Simulation summary

## orthorhombic nickel silicide (Ni2Si) (Pmmn), neutral Ni vacancy (12-fold site), 36 atoms per supercell
r2SCAN results
mean outward relaxation of the nearest neighbours around the defect: -0.042 Å
maximum host-atom displacement Δr_max: 0.103 Å

## monoclinic yttrium scandium nitride (Y3Sc5N8) (Cm), neutral N vacancy (site 5 of 8), 32 atoms per supercell
r2SCAN results
mean outward relaxation of the nearest neighbours around the defect: 0.068 Å
maximum host-atom displacement Δr_max: 0.115 Å

## YCo2Zn10 (C2/m), neutral Zn vacancy (14-fold site), 26-atom cell
r2SCAN results
mean outward relaxation of the nearest neighbours around the defect: -0.015 Å
maximum host-atom displacement Δr_max: 0.102 Å

## monoclinic magnesium palladium antimonide (MgPd4Sb) (C2/m), neutral Sb antisite on the Pd site (next to 2 Mg, 7 Pd and 3 Sb), 36 atoms per supercell
PBEsol results
mean outward relaxation of the nearest neighbours around the defect: 0.076 Å
maximum host-atom displacement Δr_max: 0.328 Å

## In7GaP4As4 (R3m), neutral P vacancy (site 1 of 4), 48-atom cell
r2SCAN results
mean outward relaxation of the nearest neighbours around the defect: -0.247 Å
maximum host-atom displacement Δr_max: 0.406 Å

## cubic Mg-Zr-Co compound MgZrCo2 (Fm-3m), neutral Mg antisite on the Zr site, 32 atoms per supercell
PBEsol results
mean outward relaxation of the nearest neighbours around the defect: 0.012 Å
maximum host-atom displacement Δr_max: 0.037 Å

## BaMnAl3 (Pm-3m), neutral Ba-on-Al antisite, 40-atom cell
PBEsol results
mean outward relaxation of the nearest neighbours around the defect: 0.102 Å
maximum host-atom displacement Δr_max: 0.102 Å

## tetragonal Ti-Nb-Co-Ag compound TiNbCo4Ag2 (P-4m2), neutral Ti vacancy, 32 atoms per supercell
PBEsol results
mean outward relaxation of the nearest neighbours around the defect: -0.007 Å
maximum host-atom displacement Δr_max: 0.146 Å

## trigonal Nb-W-Mo-Co compound NbW2MoCo8 (P3m1), neutral W vacancy (next to 12 Co, 1 Mo and 3 W), 36 atoms per supercell
r2SCAN results
remark: doubtful: the cells may be in different spin or electronic states, so their differences needn't come from the stated change
mean outward relaxation of the nearest neighbours around the defect: -0.028 Å
maximum host-atom displacement Δr_max: 0.104 Å

## HfTa2VC3 (R3m), neutral Ta vacancy (site 1 of 2), 28-atom cell
r2SCAN results
mean outward relaxation of the nearest neighbours around the defect: 0.049 Å
maximum host-atom displacement Δr_max: 0.095 Å

## trigonal TaZrSeTe3 (P3m1), neutral Te antisite on the Ta site, 24 atoms per supercell
r²SCAN+D3(BJ) results
mean outward relaxation of the nearest neighbours around the defect: 0.104 Å
maximum host-atom displacement Δr_max: 0.288 Å

## tetragonal Mn-Fe-Co compound MnFe6Co (I4/mmm), neutral Fe vacancy (next to 2 Co, 4 Fe and 2 Mn), 32 atoms per supercell
r2SCAN results
mean outward relaxation of the nearest neighbours around the defect: -0.131 Å
maximum host-atom displacement Δr_max: 0.341 Å

## orthorhombic ordered In0.875Al0.125P0.125As0.875 (Pmm2), neutral As vacancy (site 2 of 7), 32 atoms per supercell
PBEsol results
mean outward relaxation of the nearest neighbours around the defect: -0.184 Å
maximum host-atom displacement Δr_max: 1.006 Å

## tetragonal In3AgSb2Te2 (P-4m2), neutral Sb antisite on the Ag site, 32 atoms per supercell
r2SCAN results
mean outward relaxation of the nearest neighbours around the defect: 0.190 Å
maximum host-atom displacement Δr_max: 0.416 Å

## orthorhombic Nb2CN (Cmc2_1), neutral Nb vacancy, 32 atoms per supercell
r2SCAN results
mean outward relaxation of the nearest neighbours around the defect: 0.159 Å
maximum host-atom displacement Δr_max: 0.206 Å

## Pt5Sn (Cmmm), neutral Pt vacancy (site 1 of 3), 36-atom cell
r2SCAN results
mean outward relaxation of the nearest neighbours around the defect: -0.068 Å
maximum host-atom displacement Δr_max: 0.167 Å

## trigonal ordered In0.5Ga0.5Se0.25Te0.75 (P3m1), neutral Ga antisite on the In site (site 2 of 2), 32 atoms per supercell
rev-vdW-DF2 results
mean outward relaxation of the nearest neighbours around the defect: -0.139 Å
maximum host-atom displacement Δr_max: 0.189 Å

## tetragonal copper manganese indium selenide (CuMn2InSe4) (I-42m), neutral Mn antisite on the Se site, 32 atoms per supercell
PBEsol results
mean outward relaxation of the nearest neighbours around the defect: -0.660 Å
maximum host-atom displacement Δr_max: 0.846 Å

## Mg4CdZn3O8 (Pm), neutral Zn vacancy (site 3 of 3), 32-atom cell
r2SCAN results
mean outward relaxation of the nearest neighbours around the defect: 0.197 Å
maximum host-atom displacement Δr_max: 0.306 Å

## orthorhombic Co-Ni compound Co3Ni5 (Pmm2), neutral Ni vacancy (site 2 of 5), 32 atoms per supercell
r2SCAN results
mean outward relaxation of the nearest neighbours around the defect: -0.023 Å
maximum host-atom displacement Δr_max: 0.038 Å

## tetragonal In6AsSb5 (P4mm), neutral As antisite on the Sb site (site 2 of 5), 24 atoms per supercell
PBEsol results
mean outward relaxation of the nearest neighbours around the defect: -0.062 Å
maximum host-atom displacement Δr_max: 0.233 Å

## tetragonal lanthanum iridium platinum phosphide (La2Ir2Pt2P3) (I-4m2), neutral La vacancy, 36 atoms per supercell
r2SCAN results
mean outward relaxation of the nearest neighbours around the defect: -0.032 Å
maximum host-atom displacement Δr_max: 0.083 Å

## tetragonal Zr-Nb-Pd compound Zr2NbPd (P4/mmm), neutral Zr antisite on the Pd site, 32 atoms per supercell
r2SCAN results
mean outward relaxation of the nearest neighbours around the defect: 0.074 Å
maximum host-atom displacement Δr_max: 0.162 Å

## rhombohedral Ta-Mo compound Ta2Mo3 (R-3m), neutral Ta antisite on the Mo site (next to 4 Mo and 4 Ta), 35 atoms per supercell
r2SCAN results
mean outward relaxation of the nearest neighbours around the defect: 0.025 Å
maximum host-atom displacement Δr_max: 0.029 Å

## tetragonal Cs2GeI4 (I4/mmm), neutral I vacancy (next to 2 Ge), 35 atoms per supercell
r2SCAN results
mean outward relaxation of the nearest neighbours around the defect: -0.012 Å
maximum host-atom displacement Δr_max: 0.192 Å

## NbRu3Ge2 (P4/mmm), neutral Ge vacancy, 24-atom cell
r2SCAN results
mean outward relaxation of the nearest neighbours around the defect: 0.042 Å
maximum host-atom displacement Δr_max: 0.143 Å

## orthorhombic ordered Cd0.8Zn0.2Se0.4Te0.6 (Imm2), neutral Cd vacancy (site 4 of 4), 30 atoms per supercell
r2SCAN results
mean outward relaxation of the nearest neighbours around the defect: -0.191 Å
maximum host-atom displacement Δr_max: 0.232 Å

## CaCuPtGe2 (I-4m2), neutral Ge vacancy, 25-atom cell
r2SCAN results
mean outward relaxation of the nearest neighbours around the defect: -0.522 Å
maximum host-atom displacement Δr_max: 1.428 Å

## cubic Nb-Pt-Cu compound NbPtCu4 (F-43m), neutral Pt vacancy, 24 atoms per supercell
r2SCAN results
mean outward relaxation of the nearest neighbours around the defect: -0.008 Å
maximum host-atom displacement Δr_max: 0.026 Å

## tetragonal Ti-Co compound TiCo8 (I4/mmm), neutral Ti antisite on the Co site (next to 10 Co and 2 Ti), 27 atoms per supercell
r2SCAN results
remark: doubtful
mean outward relaxation of the nearest neighbours around the defect: 0.046 Å
maximum host-atom displacement Δr_max: 0.120 Å

## rhombohedral magnesium yttrium scandium selenide (MgYSc4Se8) (R3m), neutral Se vacancy (next to 4 Sc), 28 atoms per supercell
r2SCAN results
mean outward relaxation of the nearest neighbours around the defect: -0.072 Å
maximum host-atom displacement Δr_max: 0.270 Å

## cubic ordered Ba0.125Sr0.875TiO3 (Pm-3m), neutral O vacancy (site 1 of 2), 40 atoms per supercell
r2SCAN results
mean outward relaxation of the nearest neighbours around the defect: 0.077 Å
maximum host-atom displacement Δr_max: 0.195 Å